Simulation summary

## CsCl-type yttrium monophosphide
LDA results
remark: doubtful
mean Fermi velocity: 3.661 10⁵ m/s

## L12 Pt3Ag in Pm-3m, +0.5% uniaxial strain along [110]
r²SCAN results
mean Fermi velocity: 4.340 10⁵ m/s
energy relative to the unstrained cell: 0.217 meV/atom
uniaxial stress, positive in tension: 0.843 GPa

## hcp cobalt metal in P6$_{3}$/mmc, No. 194, -2.4% uniaxial strain along [1-100]
GGA-PBEsol results
remark: doubtful
mean Fermi velocity: 3.442 10⁵ m/s

## silver indium ditelluride (AgInTe$_{2}$) in P3m1, No. 156
LDA results
mean Fermi velocity: 2.855 10⁵ m/s

## dilithium peroxide (LiO) in P6$_{3}$/mmc, No. 194, started as wurtzite
LDA (VWN) results
remark: doubtful
mean Fermi velocity: 1.844 10⁵ m/s

## SnCuIn$_{2}$ in Fm$\bar{3}$m, No. 225, at 4 GPa
OFR2 results
remark: doubtful
mean Fermi velocity: 8.383 10⁵ m/s

## AgCu$_{2}$Sb in P4/mmm, No. 123
MS0 results
remark: doubtful
mean Fermi velocity: 9.943 10⁵ m/s

## Pt$_{3}$Nb in I4/mmm, No. 139, +1.2% biaxial strain in the (001) plane
AM05 results
mean Fermi velocity: 4.405 10⁵ m/s

## In$_{2}$CuAu in P$\bar{6}$m2, No. 187
GGA-PBEsol results
remark: doubtful
mean Fermi velocity: 9.341 10⁵ m/s

## RhSrBaGe in R3m, No. 160, -1% biaxial strain in the (0001) plane
r²SCAN results
remark: doubtful
mean Fermi velocity: 2.420 10⁵ m/s

## CuAg in P4/mmm, No. 123
v2-sregTM results
remark: doubtful
mean Fermi velocity: 11.79 10⁵ m/s

## InCuAuHf in F$\bar{4}$3m, No. 216, on the lattice of HfPdCuIn
WC results
remark: doubtful
mean Fermi velocity: 7.104 10⁵ m/s

## InOsHf$_{2}$ in P4/mmm, No. 123, on the lattice of Hf2FeIn
r²SCAN results
remark: doubtful
mean Fermi velocity: 3.119 10⁵ m/s

## BiIn$_{2}$Se in R$\bar{3}$m, No. 166
r²SCAN results
mean Fermi velocity: 9.463 10⁵ m/s

## PdMnFe$_{2}$ in Fm$\bar{3}$m, No. 225, at 20 GPa
GGA-PBEsol results
mean Fermi velocity: 1.789 10⁵ m/s
largest spin moment on one atom: 2.380 μB

## Pd2NiSn in P4/mmm
HSEsol results
mean Fermi velocity: 2.619 10⁵ m/s
shear modulus (Hill average): 73.96 GPa
Young's modulus (Hill average): 196.2 GPa
elastic constant C11: 263.0 GPa
elastic constant C12: 151.5 GPa
elastic constant C13: 148.8 GPa

## AlZnBa$_{2}$ in Imm2, No. 44
GGA-PBEsol results
mean Fermi velocity: 3.673 10⁵ m/s

## Ag$_{3}$Li in Pm$\bar{3}$m, No. 221
vdW-DF-cx results
mean Fermi velocity: 10.06 10⁵ m/s
shear modulus (Hill average): 29.35 GPa
Young's modulus (Hill average): 78.83 GPa
elastic constant C11: 101.5 GPa
elastic constant C12: 74.72 GPa
elastic constant C44: 49.33 GPa

## PtPd$_{2}$Yb in P4/mmm, No. 123, +0.8% biaxial strain in the (001) plane
r²SCAN+D3(BJ)-ATM results
mean Fermi velocity: 0.713 10⁵ m/s
energy relative to the unstrained cell: 1.145 meV/atom
mean in-plane stress, positive in tension: 1.441 GPa

## HgTe in P63/mmc
HSE results
remark: doubtful
mean Fermi velocity: 3.088 10⁵ m/s

## CuTa in Pm$\bar{3}$m, No. 221
LDA results
remark: doubtful
mean Fermi velocity: 3.805 10⁵ m/s

## yttrium monoarsenide (YAs) in Pm$\bar{3}$m, No. 221, on the lattice of YSb
LDA results
remark: doubtful
mean Fermi velocity: 3.656 10⁵ m/s

## Mn$_{2}$NbSc in P4/mmm, No. 123
r²SCAN results
remark: doubtful
mean Fermi velocity: 3.059 10⁵ m/s

## LiPtSr$_{2}$ in R3m, No. 160
r²SCAN results
remark: doubtful
mean Fermi velocity: 4.383 10⁵ m/s